Task: estimate the r²SCAN result for neutral Nb$_\text{Ga}$ in NbZn$_{2}$Ga (P4/mmm) (32-atom host supercell).
Answer: mean outward shift of the defect site's first shell of neighbours 0.001 Å and largest shift of a host atom 0.043 Å

Q: What does r²SCAN give for neutral Vac$_\text{Rb}$ in Rb$_{3}$NbSeTe$_{3}$ (R3m) (32-atom host supercell)?
A: The mean outward shift of the defect site's first shell of neighbours is -0.012 Å and the largest shift of a host atom is 0.388 Å.

Task: estimate the r²SCAN result for a neutral Si vacancy (next to 4 Ge, 1 Mo, 1 Si and 4 W) in W3MoGe2Si6 (Pm) (24-atom cell).
Answer: mean outward shift of the defect site's first shell of neighbours -0.026 Å and largest shift of a host atom 0.164 Å

Task: estimate the r²SCAN result for neutral Mn$_\text{Pd}$ (site 1 of 4) in MnPd$_{9}$Ni$_{2}$ (P4/mmm) (48-atom host supercell).
Answer: mean outward shift of the defect site's first shell of neighbours -0.010 Å and largest shift of a host atom 0.085 Å

Q: What does r²SCAN give for neutral Vac$_\text{P}$ (site 1 of 3) in In$_{2}$PSb (Pm) (24-atom host supercell)?
A: The mean outward shift of the defect site's first shell of neighbours is -0.140 Å and the largest shift of a host atom is 0.888 Å.

Task: estimate the r²SCAN result for neutral Vac$_\text{Na}$ in sodium hydrogen selenide (Ama2) (24-atom host supercell).
Answer: mean outward shift of the defect site's first shell of neighbours 0.051 Å and largest shift of a host atom 0.232 Å

Q: What does r²SCAN give for neutral Vac$_\text{Al}$ in Hf$_{3}$AlC$_{2}$ MAX phase (36-atom host supercell)?
A: The mean outward shift of the defect site's first shell of neighbours is -0.001 Å and the largest shift of a host atom is 0.052 Å.

Task: estimate the r²SCAN result for neutral Hg$_\text{Zn}$ (site 3 of 3) in Hg$_{2}$Zn$_{3}$Se$_{2}$Te$_{3}$ (Cm) (30-atom host supercell).
Answer: mean outward shift of the defect site's first shell of neighbours 0.159 Å and largest shift of a host atom 0.163 Å